Calculated properties

Na2Cu2CrTe4 (C2/m), (010) surface, 4.0 Å film | HSE06 | net magnetic moment 0.22 μB/atom
NbPd, (101) surface slab, ~9 Å slab cut parallel to {111} of the cubic parent structure, with Mn occupying the outermost Nb sites | SCAN+rVV10 | net magnetic moment 1.07 μB/atom
VO2(R) | PBEsol | net magnetic moment 0.33 μB/atom
(100)-oriented Mn2Pd6Ag surface (#12), film thickness 8.2 Å | WC (remark: not the ground state) | net magnetic moment 1.06 μB/atom
Hf2CrIr (#123) | AM05 | net magnetic moment 0.19 μB/atom
(10-11)-oriented VCo6Ge6 surface (#191), film thickness 11.2 Å | r²SCAN | net magnetic moment 0.72 μB/atom
(100)-oriented SrCoRuGe2 surface (#119), film thickness 4.1 Å | HSE06 | net magnetic moment 0.42 μB/atom
orthorhombic YFeO3 (Pnma), (001) surface, 5.1 Å film | PBEsol | net magnetic moment 0.69 μB/atom
NdP5 (P21/m) | HISS | net magnetic moment 0.50 μB/atom
VSnGe (#153) | PBEsol | net magnetic moment 0.08 μB/atom
(001)-oriented rock salt CrN surface (#225), film thickness 18.2 Å | PBEsol+SOC (remark: not the ground state) | net magnetic moment 1.25 μB/atom
Mg2Ru2Sn, (100) surface slab, ≈10-Å-thick layer with the outermost Mg substituted by Cd, indices in the ordered crystal's lattice basis | HSE06 (remark: doubtful: the cells may be in different spin or electronic states, so their differences needn't come from the stated change) | net magnetic moment 0.16 μB/atom
BaYCo4P4 (P4/mmm), (101) surface, 3.5 Å film | PBEsol+SOC (remark: doubtful) | net magnetic moment 0.25 μB/atom
Ti3Cr2N5 (#71) | PBEsol | net magnetic moment 0.41 μB/atom
NbCo3, (0001) surface slab, thickness ≈ 14 Å | LDA | net magnetic moment 0.26 μB/atom
Ag2Cu3F8 (#12) | HSE06 | net magnetic moment 0.23 μB/atom